Calculated properties

r2SCAN meta-GGA predicts that Sn3IrMg3 [P63/mmc, no. 194] has a nearest-neighbour Ir–Sn distance of 2.75 angstrom and a nearest-neighbour Mg–Ir distance of 2.78 angstrom.
r2SCAN meta-GGA predicts that TaPuCsO6 [Imma, no. 74] has a nearest-neighbour Ta–O distance of 1.95 angstrom, a nearest-neighbour Pu–O distance of 2.04 angstrom and a nearest-neighbour Cs–O distance of 3.30 angstrom.
r2SCAN meta-GGA gives Ir3CrTi4 [P4/mmm, no. 123] a nearest-neighbour Ti–Cr distance of 2.61 angstrom and a nearest-neighbour Ti–Ir distance of 2.65 angstrom.
r2SCAN meta-GGA predicts that Ga3Ba4Si [Pmm2, no. 25] has a dNN(Ga–Ga) of 2.63 angstrom, a nearest-neighbour Ga–Si distance of 2.66 angstrom, a nearest-neighbour Ba–Ga distance of 3.45 angstrom and a nearest-neighbour Ba–Si distance of 3.45 angstrom.
r2SCAN meta-GGA predicts that RbAmN3H6 [C2/c, no. 15] has a nearest-neighbour N–H distance of 1.02 angstrom, a nearest-neighbour Am–N distance of 2.59 angstrom and a nearest-neighbour Rb–N distance of 3.09 angstrom.
r2SCAN meta-GGA predicts that Ti2RhIn [P4/mmm] has a nearest-neighbour Ti–Rh distance of 2.68 angstrom and a dNN(In–In) of 2.92 angstrom.
r2SCAN meta-GGA predicts that Sn3PtSr2 [Fmmm, no. 69] has a nearest-neighbour Pt–Sn distance of 2.59 angstrom and a nearest-neighbour Sr–Sn distance of 3.53 angstrom.
r2SCAN+rVV10 gives K4(O2)Br3 [C2/c] a dNN(O–O) of 1.33 angstrom, a nearest-neighbour K–O distance of 2.69 angstrom and a nearest-neighbour K–Br distance of 3.14 angstrom.
r2SCAN meta-GGA predicts that Rh2PtTe2 [Ibam, no. 72] has a nearest-neighbour Rh–Te distance of 2.52 angstrom and a dNN(Pt–Pt) of 2.65 angstrom.
r2SCAN meta-GGA predicts that AuRhZr2 [Amm2, no. 38] has a nearest-neighbour Zr–Rh distance of 2.67 angstrom and a nearest-neighbour Zr–Au distance of 2.83 angstrom.
r2SCAN meta-GGA gives Ag2Sr6Ba [C2/m, no. 12] a nearest-neighbour Sr–Ag distance of 3.16 angstrom and a nearest-neighbour Ba–Sr distance of 4.42 angstrom.
r2SCAN meta-GGA gives GaAgSc2 [Fm-3m, no. 225] a nearest-neighbour Sc–Ag distance of 2.93 angstrom and a nearest-neighbour Sc–Ga distance of 2.93 angstrom.
r2SCAN meta-GGA gives OsTlRbF6 [P312, no. 149] a nearest-neighbour Os–F distance of 1.96 angstrom, a nearest-neighbour Tl–F distance of 2.72 angstrom and a nearest-neighbour Rb–F distance of 2.86 angstrom.
r2SCAN meta-GGA gives PbNa4S4 [P-421c, no. 114] a nearest-neighbour Pb–S distance of 2.51 angstrom and a nearest-neighbour Na–S distance of 2.80 angstrom.
r2SCAN meta-GGA predicts that AlCuAu2 [C2/m, no. 12] has a nearest-neighbour Cu–Al distance of 2.59 angstrom and a nearest-neighbour Au–Al distance of 2.70 angstrom.
r2SCAN meta-GGA predicts that BiTi3 [Cmcm, no. 63] has a dNN(Ti–Ti) of 2.71 angstrom and a nearest-neighbour Ti–Bi distance of 2.89 angstrom.